- tetragonal Sn₂SrS₃ (space group I4/mmm), using the CaSn₂S₃ cell parameters: DFT (r2SCAN) reflectance at 589 nm 45.16 %, refractive index at 589 nm 3.905, extinction coefficient at 589 nm 2.103, refractive index at 193 nm 1.454, extinction coefficient at 193 nm 1.588
- AgGa2AsSe2 (space group I-4m2): r²SCAN+SOC formation energy -0.49 eV/atom
- ZrVI6 (space group P-31m): v2-sregTM (remark: not the ground state) largest spin moment on one atom 2.427 μB
- In4GaAs4Sb (space group I-4m2), -0.75% biaxial strain in the (001) plane: DFT (r2SCAN) (remark: without LO-TO splitting) highest zone-center phonon 242 cm-1